DFT results

LAK on r2SCAN geometries gives a Zn atom (bonded to 3 O and 1 H; to 4 O without the defect; 1.68 Å from the defect) at an O vacancy holding one H (charge +1; as H on metal; the missing O was bonded to 1 Ga and 2 Zn; nearest metals Zn at 1.7 Å, Zn at 1.8 Å, Ga at 2.9 Å, Zn at 3.0 Å and Zn at 3.5 Å) in amorphous ternary oxide containing gallium and zinc in a mole ratio of 1 to 5 (remark: such values missed their lab check; a learned potential made the glass) a zinc-67 quadrupolar coupling C_Q of 49.7 MHz.
HSE06 on r2SCAN geometries predicts that a Zn atom (bonded to 4 O; 3.63 Å from the defect) at an O vacancy holding one H (charge -1; as H on metal; the missing O was bonded to 1 In and 2 Ga; nearest metals Ga at 1.7 Å, Ga at 1.8 Å, In at 2.4 Å, Zn at 2.8 Å and Zn at 3.2 Å) in amorphous InGaZnO4 (remark: such values missed their lab check; a learned potential made the glass; metals trap two of the electrons, and in HSE06 such forms are almost never as stable as charge +1) has a zinc-67 quadrupolar coupling C_Q of 24.4 MHz.
r²SCAN predicts that a Zn atom (bonded to 5 O; to 4 O without the defect; 2.68 Å from the defect) at an O vacancy holding two H (charge +2; as one H on metal and a hydroxyl; the missing O was bonded to 2 In and 2 Zn; nearest metals Zn at 1.9 Å, In at 2.4 Å, Zn at 2.7 Å, In at 2.7 Å and Zn at 3.1 Å) in amorphous In-Zn oxide (In:Zn = 1:2) (remark: such values missed their lab check; a learned potential made the glass; the sign means little, as η is near 1) has a zinc-67 quadrupolar coupling C_Q of -22.7 MHz and a η (EFG) of 0.93.
r²SCAN gives a Zn atom (bonded to 4 O; 3.91 Å from the defect) at an O vacancy holding one H (charge +1; as H on metal; the missing O was bonded to 3 In; nearest metals In at 2.0 Å, In at 2.3 Å, In at 3.4 Å, In at 3.6 Å and In at 3.8 Å) in amorphous ternary oxide containing indium and zinc in a mole ratio of 2 to 1 (remark: such values missed their lab check; a learned potential made the glass) a zinc-67 quadrupolar coupling C_Q of 23.1 MHz and a η (EFG) of 0.32.
HSE06 on r2SCAN geometries gives a Zn atom (bonded to 4 O; 2.55 Å from the defect) at interstitial H (charge +1; as a hydroxyl; nearest metals Zn at 2.4 Å, Zn at 2.5 Å, Zn at 2.6 Å, Ga at 2.9 Å and Zn at 3.2 Å) in a-In–Ga–Zn–O with cation ratio In:Ga:Zn = 2:1:3 (remark: such values missed their lab check; a learned potential made the glass; includes a lasting rearrangement of the glass) a zinc-67 quadrupolar coupling C_Q of 11.6 MHz.
HSE06 on r2SCAN geometries predicts that a Zn atom (bonded to 3 O at 1.86 to 1.94 Å) in amorphous ternary oxide containing indium and zinc in a mole ratio of 1 to 5 (quenched, defect-free, sample ID 6) (remark: such values missed their lab check; a learned potential made the glass) has a zinc-67 quadrupolar coupling C_Q of 51.6 MHz.
LAK on r2SCAN geometries predicts that a Zn atom (bonded to 4 O and 1 H; to 4 O without the defect; 1.79 Å from the defect) at interstitial H (charge -1; as H on metal; nearest metals Zn at 1.6 Å, Zn at 1.8 Å, Ga at 3.1 Å, Ga at 3.1 Å and Zn at 3.3 Å) in amorphous ternary oxide containing gallium and zinc in a mole ratio of 1 to 1 (remark: such values missed their lab check; a learned potential made the glass; usually not the lowest form at this charge) has a zinc-67 quadrupolar coupling C_Q of 4.9 MHz.
HSE06 on r2SCAN geometries predicts that a Zn atom (bonded to 4 O; 3.97 Å from the defect) at interstitial H (charge -1; as a hydroxyl; nearest metals Zn at 2.4 Å, Zn at 2.5 Å, Ga at 2.6 Å, Zn at 2.7 Å and Ga at 3.2 Å) in amorphous ternary oxide containing gallium and zinc in a mole ratio of 1 to 2 (remark: such values missed their lab check; a learned potential made the glass; the structure isn't a minimum in HSE06; metals trap two of the electrons, and in HSE06 such forms are almost never as stable as charge +1; includes a lasting rearrangement of the glass) has a zinc-67 quadrupolar coupling C_Q of 17.7 MHz.
HSE06 on r2SCAN geometries predicts that a Zn atom (bonded to 4 O; 2.88 Å from the defect) at an O vacancy holding one H (charge -1; as H on metal; the missing O was bonded to 2 In, 1 Ga and 1 Zn; nearest metals Ga at 1.6 Å, In at 2.1 Å, In at 2.2 Å, Zn at 2.9 Å and Zn at 3.0 Å) in a-In–Ga–Zn–O with cation ratio In:Ga:Zn = 3:2:1 (remark: such values missed their lab check; a learned potential made the glass; it may ionize in a larger cell; metals trap two of the electrons, and in HSE06 such forms are almost never as stable as charge +1) has a zinc-67 quadrupolar coupling C_Q of -15.9 MHz.
HSE06 on r2SCAN geometries gives a Zn atom (bonded to 5 O; 3.08 Å from the defect) at interstitial H (charge +1; as a hydroxyl; nearest metals Zn at 2.4 Å, In at 2.5 Å, In at 2.6 Å, In at 2.7 Å and In at 3.0 Å) in a-In–Ga–Zn–O with cation ratio In:Ga:Zn = 5:1:6 (remark: such values missed their lab check; a learned potential made the glass; the structure isn't a minimum in HSE06) a zinc-67 quadrupolar coupling C_Q of -16.0 MHz.
LAK on r2SCAN geometries gives a Zn atom (bonded to 4 O; 3.09 Å from the defect) at an O vacancy with one H 4.1 Å away (charge -1; as H on metal; the missing O was bonded to 1 In and 3 Zn; the metals nearest to the vacant site are In at 1.4 Å, Zn at 1.8 Å, Zn at 2.1 Å, Zn at 2.7 Å and Zn at 3.3 Å) in amorphous ternary oxide containing indium and zinc in a mole ratio of 1 to 3 (remark: such values missed their lab check; a learned potential made the glass; it may ionize in a larger cell; metals trap two of the electrons, and in HSE06 such forms are almost never as stable as charge +1) a zinc-67 quadrupolar coupling C_Q of -26.1 MHz.
r²SCAN predicts that a Zn atom (bonded to 5 O at 2.01 to 2.15 Å) in a-In–Ga–Zn–O with cation ratio In:Ga:Zn = 1:1:4 (quenched, defect-free, sample ID 5) (remark: such values missed their lab check; a learned potential made the glass) has a zinc-67 quadrupolar coupling C_Q of 18.7 MHz and a η (EFG) of 0.87.